Simulation summary

compound	symmetry	method	result
CsCaCdI5	C2/c	r2SCAN+rVV10	cesium 5p occupation number per atom 6.0; VBM-referenced center of mass of the occupied Cs 5p partial DOS -7.05 eV; cadmium 4d occupation number per atom 10; VBM-referenced center of mass of the occupied Cd 4d partial DOS -7.59 eV; iodine 5p occupation number per atom 5.7; VBM-referenced center of mass of the occupied I 5p partial DOS -1.06 eV
VRh2Zn	Pmmm	r2SCAN	vanadium 3d occupation number per atom 3.7; normalized first moment of the occupied V 3d projected density of states about EF -2.50 eV; rhodium 4d occupation number per atom 8.5; normalized first moment of the occupied Rh 4d projected density of states about EF -3.06 eV; zinc 3d occupation number per atom 10; normalized first moment of the occupied Zn 3d projected density of states about EF -7.29 eV
K2CaZn2Se4	C2/m	HSE06	calculated band gap 2.8 eV
Y4IrAu3	P4/mmm	r2SCAN	E_f -0.9 eV/atom